At the rVV10 level, HfSn2Se6 (R-3) (+3.6% axial strain in the [11-20] direction) shows a density of states within about 0.2 eV of the Fermi level of 0.361 states/eV per atom, an energy relative to the unstrained cell of 6.833 meV/atom and a uniaxial stress, positive in tension of 2.181 GPa.
According to r²SCAN, Ni2Al (P-62m) has a density of states within about 0.2 eV of the Fermi level of 0.633 states/eV per atom.
According to optB86b-vdW, Nb3TaMo4 (P4/mmm) has a density of states within about 0.2 eV of the Fermi level of 0.593 states/eV per atom.
According to HSE06, AlB2 (P6/mmm) (+1% axial strain in the [0001] direction) has a density of states within about 0.2 eV of the Fermi level of 0.110 states/eV per atom, an energy relative to the unstrained cell of 0.954 meV/atom and a uniaxial stress, positive in tension of 3.624 GPa.
According to HISS, IrNi (P4/mmm) (in the unit cell of IrRh) has a density of states within about 0.2 eV of the Fermi level of 0.679 states/eV per atom, a spin polarisation near the Fermi level of -61.57 % and a largest spin moment on one atom of 1.228 μB.
According to HSE06, Hf2InN (R3m) has a density of states within about 0.2 eV of the Fermi level of 0.283 states/eV per atom and a mean Fermi velocity of 6.084 10⁵ m/s.
At the TM level, ZrVAs2 (P63mc) (remark: not the ground state) shows a density of states within about 0.2 eV of the Fermi level of 0.922 states/eV per atom, a spin polarisation near the Fermi level of 48.99 % and a largest spin moment on one atom of 1.772 μB.
At the r2SCAN+D3(BJ)-ATM level, HfMoTi2N4 (Pmmm) shows a density of states within about 0.2 eV of the Fermi level of 0.432 states/eV per atom.